{"compound": "Zn3Mg2Sr", "space_group": "#65", "system": "spin-orbit: if heavy", "method": "anisotropic Eliashberg theory in r2SCAN", "superconducting temperature by anisotropic Eliashberg theory in r2SCAN, with any correction for spin-orbit coupling [K]": 0.0}
{"compound": "Sn5GaMn6Hf", "space_group": "#187", "method": "r2SCAN", "bulk modulus [GPa]": 69}
{"compound": "GaInZnO4", "space_group": "#160", "method": "derived from AMSET without the carriers' screening of phonons (r2SCAN's bands fitted to HSE06's, with spin-orbit coupling), and from the phonons' Boltzmann equation (r2SCAN)", "peak figure of merit with electrons at 900 K for the lattice scaled from 300 K": 0.0364}
{"compound": "CoMn3Si4", "space_group": "#146", "method": "r2SCAN", "shear modulus [GPa]": 107, "Young's modulus [GPa]": 269}
{"compound": "YBiO3", "space_group": "R3c", "method": "rev-vdW-DF2", "volume [Å³ per atom]": 15.6}
{"compound": "chalcopyrite BeSiAs2", "space_group": "#122", "method": "HSE06", "calculated band gap [eV]": 1.64}
{"compound": "geikielite (TiMgO3)", "method": "PBEsol, with the gap widened to HSE06's", "electronic permittivity with the gap widened to HSE06's": 4.1, "static permittivity with the gap widened to HSE06's": 19.2}
{"compound": "defect chalcopyrite Ga2ZnS4", "space_group": "#82", "method": "r2SCANh", "volume [Å³ per atom]": 20.9}